## TbErCu$_{2}$O$_{4}$ in #164
DFT (r2SCAN) results
distance to the next valence band: 0.00 eV

## Sc4Zn3Ge in R-3m
DFT (r2SCAN) results
remark: metallic, and in good metals electrons carry most of the heat
bulk over shear modulus: 1.81
longitudinal sound speed: 5.38 km/s
transverse sound speed: 3.04 km/s
mean sound speed: 3.38 km/s
Debye temperature: 381 K
minimum lattice thermal conductivity: 0.91 W/(m K)

## Ca$_{2}$Au$_{2}$In$_{3}$ in #12
DFT (r2SCAN) results
states at the Fermi level: 0.49 per eV per atom

## LaIrCd in #63
DFT (r2SCAN) results
absorption of a small sphere in water (400 to 700 nm): 13 μm²/μm³
absorption of a small sphere in water (700 to 1350 nm): 4.7 μm²/μm³